Simulation summary

monoclinic LuInSc₂Tl₄Se₈ (C2/m) | vdW-DF-C09 (remark: doubtful: it includes the strain energy of another functional's geometry) | mixing enthalpy with respect to P2/m LuScTl₂Se₄ and P2/m InScTl₂Se₄: 5.797 meV per atom